CuInSiS₄ (I4̄, no. 82) | DFT (PBEsol) (remark: without LO-TO splitting) | top zone-centre optical mode 515 1/cm
Ti₃Pd₅ (P4/mmm, no. 123), (110) in-plane biaxial strain of -0.8% | DFT (PBEsol) | frequency of the lowest Γ-point optical mode (negative values denote imaginary frequencies) 64.50 1/cm
Pb₂CdS₂Se (I4/mmm, no. 139) | PET-MAD-S 1.6 (machine-learned potential) | incompressibility 55 GPa
Ti2GaSb3 (P-4m2) | OFR2 | near-Fermi-level density of states (DOS, window half-width ≈ 0.2 eV) 0.457 states/eV per atom
GeSi₃ (Cmcm, no. 63) | DFT (PBEsol) | cell volume per atom 21 Å3/atom
Ni3In (P63/mmc), +4.5% biaxial strain in the (11-20) plane | DFT (r2SCAN) | perpendicular strain ε_⊥ along the (112̄0) normal -3.348 %
Ta₉Sn₂Pb (C2/m, no. 12), -3.6% (100) biaxial strain, out-of-plane dimension fixed | vdW-DF-cx | near-Fermi-level density of states (DOS, window half-width ≈ 0.4 eV) 0.633 states/eV per atom
K₂Li₄LaAcAs₄ (C2/m, no. 12) | DFT (PBEsol) (remark: doubtful) | electron effective mass m* 0.76 m_e
LaInS₂ (P6₃/mmc, no. 194) | LC-ωPBE | theoretical E_gap 6.1 eV
LuIn2Al (P4/mmm) | DFT (PBEsol) | E_form -0.4 eV/atom
BaSr2Zn (I4/mmm) | DFT (PBEsol) | near-Fermi-level density of states (DOS, window half-width ≈ 0.4 eV) 1.010 states/eV per atom | G_Hill 11.52 GPa | VRH Young's modulus 27.97 GPa | ω_max(Γ) of the simulation cell 110.3 1/cm | Sr₃Zn–Ba₃Zn mixing energy (P4/mmm endmembers as reference) -8.776 meV/atom | Voigt-Reuss-Hill Poisson ratio ν_VRH 0.214
tetragonal scheelite BiVO₄, (110) in-plane biaxial strain of -1.5% | DFT (PBEsol) | strain energy per atom 3.765 meV/atom | mean in-plane stress (negative in compression) -3.187 GPa